First-principles data

formula	system	functional	remark	isotropic hyperfine constant a(²⁹Si) [MHz]	²⁹Si dipolar hyperfine coupling T (A∥ = a_iso + 2T) [MHz]
diamond cubic silicon	Cr interstitial paired with B on a lattice site, charge 0, spin 5/2, about C3v symmetry, nucleus: Si with 4 Si at 2.35 to 2.36 Å, 4.61 Å from the atom with the most spin, mean of 3 alike	DFT-HSE06	the isotropic part lacks core polarization	-3.10	-0.22